Σ3 (11 11 -1)/(115)[1-10] asymmetric tilt grain boundary in fcc Rh
functional: r²SCAN
remark: this method missed its lab check; may include another fault beside the boundary
grain boundary energy: 0.951 J/m²
excess volume per area: 0.17 Å

elementary step *BO → *B + *O on the Si-terminated (10-12) surface of TaSi2
functional: harmonic transition-state theory on r2SCAN+rVV10//rev-vdW-DF2
remark: the same calculation in rev-vdW-DF2 missed its lab check on barriers
log10 of the forward rate constant in s⁻¹ (200 °C): 4.5
log10 of the forward rate constant in s⁻¹ (300 °C): 5.9
log10 of the forward rate constant in s⁻¹ (400 °C): 7.0

an isolated pair of neutral Pd and Au atoms, lowest electronic state found, head-on collision, by centre-of-mass energy
functional: scalar-relativistic Hartree-Fock
remark: not checked against measurements
distance of closest approach (at 1000 eV): 0.745 Å
distance of closest approach (at 3000 eV): 0.548 Å

polar orthorhombic (Pca21) ZrO2 with Y on 6.25% of the cation sites and compensating vacancies on 1.56% of the O sites, (001) film at 0% biaxial strain, one quasi-random Zr30Y2O63 cell, uniform polarization reversal through the tetragonal structure
functional: r2SCAN+rVV10
remark: not checked against measurements
switching barrier: 31.9 meV per formula unit
energy of the reversed state relative to the start, with the dopants left in place: 14.4 meV per formula unit
spontaneous polarization (half the charge switched along c): 48.0 μC/cm²

borophosphosilicate glass with three B and two P to 14 Si (modelled as Si28B6P4O75), one CH4 molecule, at one cell's bottleneck, in a ring of 5 Si, 2 B and 7 O atoms, centred 1.98 Å from the nearest atom of the undisturbed glass, closest contact H to O 2.03 Å, at the transition state
functional: r2SCAN+rVV10
remark: the glass is a bond-switching model; bonds of the glass change; counted from a lower form of the glass
Bader charge of the molecule: 0.00 e
longest bond length in the molecule: 1.087 Å
largest displacement of an atom of the glass: 2.35 Å
strain energy of the glass: 1.01 eV

dissociative attachment of a free electron to an isolated NiCl molecule producing Ni and Cl⁻
functional: PBE0-D3(BJ)//ωB97X-D3(BJ)
remark: not checked against measurements; the double hybrid and the other functionals disagree
thermochemical threshold energy at 0 K: 0.23 eV

O_i in amorphous InGaZnO4 generated with a cooling rate of 3 K/ps, at a site where it rests at charge 0 as a peroxide ion, with O bonded to Ga at 2.06 Å, In at 2.37 Å, In at 2.44 Å, and O bonded to Ga at 1.86 Å, In at 2.44 Å, Fermi level at the conduction band minimum, against ½O2
functional: HSE06
remark: a learned potential made the glass; not checked against measurements, and a related check on crystals missed; one site in one model
formation energy (charge -2): -0.98 eV

Ti5Si3 (P63/mcm), O_{i} center, most favorable position, O 6-fold coordinated by Ti, with respect to O in gaseous O2
functional: PBEsol on rescaled r2SCAN geometries
remark: not checked against measurements
solution energy (without zero-point energy): -5.70 eV
solution energy (with zero-point energy from r2SCAN): -5.68 eV

a parallel bilayer of PtSe2 on HfS2 in AbC AbC stacking, sites lettered from the bottom, anions in capitals, strained to a common lattice
functional: HSE06 on r2SCAN+rVV10 geometries
remark: not checked against measurements
valence band maximum relative to the vacuum above (at Γ): -6.025 eV
share of the valence band maximum on layer 1 from the bottom: 0.00 %
share of the valence band maximum on layer 2 from the bottom: 100 %
conduction band minimum relative to the vacuum above (at M): -4.972 eV
share of the conduction band minimum on layer 1 from the bottom: 100 %
share of the conduction band minimum on layer 2 from the bottom: 0.00 %

Ir_6 cluster on α-cristobalite SiO2(101) with 4.9 single silanols per nm²
functional: r2SCAN+rVV10
remark: this method missed its lab check; reactions weren't searched for, so a lower one may exist
energy of a form that breaks surface bonds, relative to the lowest intact form: -1.06 eV

Si(100)-2×1 saturated with one OH and one H per dimer (OH groups aligned on one side of the row), band of the O-H stretch of OH bonded to Si (one mode per cell) at the reacting site after the step O-H* + MoO2Cl2 → O-MoO2Cl* + HCl, supercell cross-section 1.2 nm²
functional: rev-vdW-DF2
remark: the product may have lower forms
mean length of the stretching bonds: 0.974 Å

rutile TiO2 (P42/mnm), Mg on Ti's site, charge -2, atom: O with 2 Ti at 1.87 to 1.88 Å and 1 Mg at 2.04 Å, 2.0 Å from the defect
functional: PBEsol ΔSCF on r2SCAN geometries
remark: such values missed their lab check
core-level O 1s binding-energy shift (relative to the perfect crystal): -0.17 eV

gaseous AlHCl2
functional: ωB97X-D3(BJ)
dipole moment: 1.08 D

gaseous Hf(vinyl)3, name: trivinylhafnium
functional: ωB97M-V//ωB97X-D3(BJ)
remark: not checked against measurements
adiabatic electron affinity: 0.26 eV

amorphous indium gallium zinc oxide with an atomic ratio of In:Ga:Zn = 3:1:2, O atom (bonded to 2 In and 2 Zn at 1.96 to 2.18 Å), defect-free quenched configuration #4
functional: LAK on r2SCAN geometries
remark: such values missed their lab check; a learned potential made the glass
quadrupole coupling C_Q of ¹⁷O: 1.61 MHz

first intermediate in the aqueous cleavage of the Si-O bond of SiF3-OH by acid hydrolysis with H3O⁺, 3 further explicit waters, etchant at 1 mol/L, associative path; at this point: adduct
functional: B3LYP-D4/C-PCM
Si-O distance (bond to the leaving group): 1.661 Å